Calculated properties

r2SCAN+rVV10 with HSE06 band edges predicts that a NdSe(100) contact to BaZrO3(100) (remark: this method failed a lab check: a barrier's change between two metals on one substrate; 4f levels left out) has an electron barrier of 0.101 eV and a hole barrier of 4.58 eV.
r2SCAN+rVV10 gives a SnSe2(0001)/Ta2O5(110) stack a work of separation of 0.436 J/m², a shortest distance across of 2.83 Å and an interface dipole of -0.847 eV.
r2SCAN+rVV10 predicts that a Co2Si(101)/SrZn2P2(0001) stack (remark: this method failed a lab check: work of separation) has a work of separation of 2.28 J/m².
r2SCAN+rVV10 predicts that a film of Mo(110) on NaCl(001) (remark: this method failed a lab check: a work of adhesion's change between two substrates) has a work of separation of 0.450 J/m², a work of adhesion (at most twice the metal's surface energy) of 0.453 J/m² and a contact angle of 150 degrees.
r2SCAN+rVV10 predicts that a CoGa(110)/Nb4O5(100) stack has a work of separation of 3.42 J/m², a shortest distance across of 2.29 Å and a contact potential of 0.701 eV.
r2SCAN+rVV10 gives a TaNi2(001)/Cu(111) stack, fit 3 a work of separation of 3.83 J/m², a shortest distance across of 2.30 Å and a contact potential of 0.280 eV.
r2SCAN gives orthorhombic SrBi2Nb2O9 a shear modulus of 55 GPa and a Young's modulus of 131 GPa.
r2SCAN gives a Ta contact to CdTe(110) an interface energy of 0.947 J/m².